Compound & Symmetry & Case & Theory & Ionisation energy [eV] \\
\hline
Sc₂O₃ (scandium sesquioxide) & C2/m & (100) face, 5.6 Å thick layer & GGA-PBEsol & 6.40 \\
BiSb₅Te₉ & Cm & isolated sheet, 2L & r²SCAN & 4.90 \\